When InAl$_2$Y$_6$Mg$_3$ [Immm] is calculated with DFT-r2SCAN, the volume per atom is 25.5 Å^3/atom.
When ordered Ga$_{0.75}$Al$_{0.25}$N [P3m1] ((0001) biaxial strain, ε = +2.4%) is calculated with PET-MAD-S 1.6 (machine-learned potential), the volume per atom is 11.5 Å^3/atom.
We ran PBEsol+D3 on MgBaN$_{12}$ [F222] and found that its volume per atom is 13.8 Å^3/atom.
When ordered BaMg$_{0.5}$Cd$_{1.5}$Ge$_2$ [C222] is calculated with DFT (LDA), the volume per atom is 23.3 Å^3/atom.